Calculated properties

## KEr2CuSe4 in Cmcm
r2SCAN results
G-modulus: 29.8 GPa
Young's modulus E: 74.8 GPa
Poisson's ratio: 0.26
crystal density: 6.25 g cm⁻³
B: 50.6 GPa
AU: 0.38

## rhombohedral Zr2AuAl3 in R-3m, no. 166
r2SCAN results
magnetization M: 0.13 μB/atom